First-principles data

We ran r2SCAN+rVV10 on AlPbTe3 (space group P-31m) (remark: doubtful: it includes the strain energy of another functional's geometry) and found that its formation energy per atom is -0.19 eV per atom.
In the lab, UO2F2 (R-3m) shows a formation enthalpy of -391.4 kcal/mol, or -3.395 eV/atom (305 K, solution and reaction calorimetry). When UO2F2 (space group R-3m) is calculated with r2SCAN+D3(BJ), the formation energy per atom is -3.45 eV per atom.